[DFT (PBEsol)] Zr5Ni3 [P-4m2]: density of states within about 0.4 eV of the Fermi level = 0.997 states/eV per atom
[HSE06 hybrid DFT] Y3PtNi8 [Cm, No. 8]: density of states within about 0.4 eV of the Fermi level = 0.576 states/eV per atom
[r²SCAN+D3(BJ)] MgGa5O8 [F-43m, No. 216]: density of states within about 0.4 eV of the Fermi level = 0.083 states/eV per atom
[DFT (PBEsol)] TaFePt2 [P4/mmm], neutral Pt-on-Fe antisite, 32-atom cell: density of states within about 0.4 eV of the Fermi level = 0.560 states/eV per atom, spin polarisation near the Fermi level = -41.68 %, net spin moment of the cell = 5.43 μB, largest spin moment on one atom = 1.171 μB
[r²SCAN+SOC] SrPt3Ga2 [P6/mmm, No. 191] (remark: doubtful): density of states within about 0.4 eV of the Fermi level = 0.244 states/eV per atom
[HSE06 hybrid DFT] ZrTiN2 [P4mm], neutral Zr-on-Ti antisite (site 3 of 3), 48-atom cell: density of states within about 0.4 eV of the Fermi level = 0.316 states/eV per atom
[rev-vdW-DF2] ZrTiSe6 [P-1]: density of states within about 0.4 eV of the Fermi level = 0.181 states/eV per atom, energy of mixing from ZrSe3 and TiSe3 in the P21/m structure = 9.708 meV/atom
[DFT (PBEsol)] Y8BTe4S3 [R-3m, No. 166], neutral Te vacancy defect (site 1 of 2), 32-site supercell: density of states within about 0.4 eV of the Fermi level = 0.413 states/eV per atom
[BEEF-vdW] YFe6Si6 [P6/mmm, No. 191], substitutional Sn on the Si site (site 2 of 3), substituted fraction x = 1/18: density of states within about 0.4 eV of the Fermi level = 0.829 states/eV per atom, spin polarisation near the Fermi level = -32.86 %, net spin moment of the cell = 25.44 μB, largest spin moment on one atom = 1.536 μB
[r²SCAN+rVV10] TiSn2TaSe5S3 [Pm]: density of states within about 0.4 eV of the Fermi level = 0.215 states/eV per atom
[r2SCAN meta-GGA] Cr2B [I4/mcm], Br substituting for B, 1 in 8: density of states within about 0.4 eV of the Fermi level = 0.805 states/eV per atom
[HSE06 hybrid DFT] Sr4Ni2Pt6Si7Ge [I-42m, No. 121] (remark: doubtful: the cells may differ in a second way, such as a distortion that only some of them made, so their differences needn't come from the stated change): density of states within about 0.4 eV of the Fermi level = 0.394 states/eV per atom
[r2SCAN meta-GGA] Y21Se12Cl2 [P-3], far pair: density of states within about 0.4 eV of the Fermi level = 0.667 states/eV per atom, interaction energy of the pair (negative for attraction) = 0.013 eV
[DFT (PBEsol)] YNiAu [P21/c], Ag substituting for Au, 1 in 8: density of states within about 0.4 eV of the Fermi level = 0.654 states/eV per atom
[HISS] ordered Ge0.5Si5.5C [Cm, No. 8], substitutional N on the C site (site 1 of 2), substituted fraction x = 1/6: density of states within about 0.4 eV of the Fermi level = 0.048 states/eV per atom
[DFT (PBEsol)] rutile-type WO2, substitutional S on the O site, 6.25% S-doped (remark: doubtful: the cells may differ in a second way, such as a distortion that only some of them made, so their differences needn't come from the stated change): density of states within about 0.4 eV of the Fermi level = 0.303 states/eV per atom
[r2SCAN meta-GGA] TaCoAl5 [P4/mmm, No. 123], substitutional Ir on the Co site, substituted fraction x = 1/4: density of states within about 0.4 eV of the Fermi level = 0.434 states/eV per atom
[DFT (PBEsol)] CeCr2CSi2 [P4/mmm, No. 123], neutral Cr vacancy defect, 24-site supercell: density of states within about 0.4 eV of the Fermi level = 1.052 states/eV per atom
[r2SCAN meta-GGA] Cr7Se8 [C2/m, No. 12], substitutional Te on the Se site (site 1 of 3), substituted fraction x = 1/16: density of states within about 0.4 eV of the Fermi level = 0.470 states/eV per atom, spin polarisation near the Fermi level = 9.01 %, net spin moment of the cell = 7.552 μB, largest spin moment on one atom = 3.519 μB
[DFT-LDA] Ir3Ge [I4/mcm, No. 140]: density of states within about 0.4 eV of the Fermi level = 0.585 states/eV per atom
[DFT (PBEsol)] MgSn5 [P-62m, No. 189], neutral Sn vacancy defect (next to 2 Mg and 10 Sn), 36-site supercell (remark: doubtful): density of states within about 0.4 eV of the Fermi level = 0.515 states/eV per atom
[HSE06 hybrid DFT] HfNb3V2N6 [P3m1, No. 156]: density of states within about 0.4 eV of the Fermi level = 0.203 states/eV per atom
[r2SCAN meta-GGA] La5Sb3Br [P63/mcm], neutral La vacancy (8-fold site), 36-atom cell: density of states within about 0.4 eV of the Fermi level = 0.724 states/eV per atom
[DFT (PBEsol)] Y8P3S4 [C2/m, No. 12]: density of states within about 0.4 eV of the Fermi level = 0.354 states/eV per atom